Ge3Sn5 (I-42m) by SevenNet-l3i5 (machine-learned potential) => E_f 0.0 eV atom⁻¹
HfZrAg2 (P4mm), (110) surface, 4.8 Å film by HSE => calculated energy gap 0.0 eV